First-principles data

sodium cadmium oxide (Na2Cd3O4) [C2/m] by r2SCAN meta-GGA → E above hull 22 meV/atom, energy of cohesion 3.15 eV per atom, crystal density 5.70 g/cm³
PbCsBrF2 [Cmcm] by r2SCAN meta-GGA → mean Bader atomic volume of cesium 35.6 Å³, mean Bader atomic volume of lead 26.1 Å³, mean Bader atomic volume of bromine 43.5 Å³, mean Bader atomic volume of fluorine 15.7 Å³
AlSO2Cl3 [P-1] by HSE06 hybrid DFT → calculated bandgap 5.39 eV
Ti3Rh4Au [P4/mmm] by r2SCAN meta-GGA → average partial charge on titanium by Bader partitioning 1.53 e, average partial charge on rhodium by Bader partitioning -0.97 e, average partial charge on gold by Bader partitioning -0.70 e
Ba3SrPd intermetallic [Pmn2_1] by r2SCAN+rVV10 → product of resistivity and electron mean free path along the least favourable axis 131 ×10⁻¹⁶ Ω m², transport spin polarization P_t -10 %
MgMnRu2C [P4/mmm] by r2SCAN meta-GGA → product of resistivity and electron mean free path along the least favourable axis 16.5 ×10⁻¹⁶ Ω m²
MnTiO3 [C2/m] by r2SCAN+U shifted to the HSE06 gap → lowest photon energy with direct absorption coefficient α_dir ≥ 1 μm⁻¹ 4.03 eV, calculated excess of the optical onset over the energy gap 0.30 eV, lowest photon energy with direct absorption coefficient α_dir ≥ 10 μm⁻¹ 4.26 eV, direct absorption coefficient at 589 nm 0.00 per μm, theoretical maximum power conversion efficiency of a 0.5 μm thick solar cell from direct absorption 0.1 %
D023 Ag3Mg [I4/mmm] by r2SCAN meta-GGA → real part of the dielectric function at 633 nm -17, imaginary dielectric function ε_2(633 nm) 2.1
zirconium platinum germanide (Zr2PtGe2) [P4/mbm] by r2SCAN meta-GGA → formation energy -0.89 eV per atom
CoGaAlO4 [P41] by r2SCAN+U → number of 3p electrons per aluminum atom in filled states 0.6, Al 3p-band center vs. VBM (occupied states) -4.94 eV, number of 2p electrons per oxygen atom in filled states 5.1, O 2p-band center vs. VBM (occupied states) -3.71 eV
C8H10Br2N6O2Zn [P-1] by r2SCAN+rVV10 → mean Bader atomic volume of zinc 12.0 Å³, mean Bader atomic volume of carbon 7.8 Å³, mean Bader atomic volume of oxygen 16.9 Å³, mean Bader atomic volume of nitrogen 14.4 Å³, mean Bader atomic volume of hydrogen 4.2 Å³, mean Bader atomic volume of bromine 39.6 Å³
Ca3Hg2In intermetallic [P4/mmm] by r2SCAN meta-GGA → mean Bader atomic volume of calcium 15.2 Å³, mean Bader atomic volume of mercury 38.2 Å³, mean Bader atomic volume of indium 40.7 Å³